Q: What does GGA-PBE give for rhombohedral BaPbSSe (space group R3m)?
A: The minimum optical phonon frequency ω_min at the Γ point (imaginary modes negative) is 37.40 1/cm and the mean clamped-ion dielectric constant is 7.870.

Q: What does PET-MAD-S 1.6 (machine-learned potential) give for monoclinic ordered Hf₀.₅Ti₀.₅N (space group C2/m)?
A: The minimum optical phonon frequency ω_min at the Γ point (imaginary modes negative) is 123.6 1/cm.

Task: estimate the MACE-MPA-0 (machine-learned potential) result for Ti3MoN2 (space group Imm2).
Answer: minimum optical phonon frequency ω_min at the Γ point (imaginary modes negative) 141.7 1/cm

Task: estimate the GGA-PBEsol result for CoNiSe4 (space group P2/m).
Answer: minimum optical phonon frequency ω_min at the Γ point (imaginary modes negative) 93.97 1/cm

Task: estimate the MACE-MPA-0 (machine-learned potential) result for TiTaCoAl3 (space group Amm2).
Answer: minimum optical phonon frequency ω_min at the Γ point (imaginary modes negative) 102.7 1/cm

Task: estimate the MEAM (force field) result for monoclinic FeCo₂Ni₃ (space group C2/m).
Answer: minimum optical phonon frequency ω_min at the Γ point (imaginary modes negative) 157.4 1/cm

Task: estimate the MACE-MPA-0 (machine-learned potential) result for orthorhombic Ti₅C₂N₃ (space group Immm).
Answer: minimum optical phonon frequency ω_min at the Γ point (imaginary modes negative) 151.1 1/cm

Q: What does EAM (force field) give for trigonal CoPdNi (space group P3m1)?
A: The minimum optical phonon frequency ω_min at the Γ point (imaginary modes negative) is 87.45 1/cm.

Q: What does PET-MAD-S 1.6+D3(BJ) (machine-learned potential) give for monoclinic BiSb₃SeTe₅ (space group Cm)?
A: The minimum optical phonon frequency ω_min at the Γ point (imaginary modes negative) is 38.44 1/cm.

Q: What does GGA-PBEsol give for orthorhombic CuCrF₄ (space group Cmmm)?
A: The minimum optical phonon frequency ω_min at the Γ point (imaginary modes negative) is 46.32 1/cm.

Q: What does EAM (force field) give for Co2Ni3Cu2 (space group R3m)?
A: The minimum optical phonon frequency ω_min at the Γ point (imaginary modes negative) is 56.20 1/cm.

Q: What does GGA-PBE give for orthorhombic AuCuSn₂ (space group Pnnm)?
A: The minimum optical phonon frequency ω_min at the Γ point (imaginary modes negative) is 27.54 1/cm.